Computed values

TiAlN2 (I4_1/amd, #141), V_Al–B complex, 3 N adjacent to B, one Ti atom relocated from its regular position to one of the Al sites
functional: r2SCAN+rVV10 on rescaled r2SCAN geometries
remark: not checked against measurements; the lone vacancy reconstructs, with one Ti atom moved from its own site to a site of Al
interstitial B–vacancy binding energy without zero-point correction (positive = attractive): 4.21 eV
trapping energy of interstitial boron at the vacancy (positive if trapping is favourable, including r2SCAN zero-point energy): 4.22 eV

V2N (P-31m, #162), V_N–B complex, energetically most favorable N site, B adjacent to 6 V
functional: PBEsol on rescaled r2SCAN geometries
remark: not checked against measurements; the lowest interstitial has a host atom off its site, which may take a high barrier to reach; in the undisturbed crystal it would dissolve less, bind to vacancies more strongly and perhaps move faster
interstitial B–vacancy binding energy without zero-point correction (positive = attractive): 1.92 eV
trapping energy of interstitial boron at the vacancy (positive if trapping is favourable, including r2SCAN zero-point energy): 1.92 eV

Ti2CN (I4_1/amd, #141), V_Ti–B complex, B coordinated by 1 N and 2 C
functional: DFT (r2SCAN)
remark: not checked against measurements
interstitial B–vacancy binding energy without zero-point correction (positive = attractive): 4.31 eV
E_bind(B_i–vacancy) incl. ZPE (attraction positive): 4.33 eV

V2AlC (P6_3/mmc, #194), boron trapped by the vanadium vacancy, B coordinated by 3 C
functional: DFT (r2SCAN)
remark: not checked against measurements
interstitial B–vacancy binding energy without zero-point correction (positive = attractive): 1.84 eV
E_bind(B_i–vacancy) incl. ZPE (attraction positive): 1.82 eV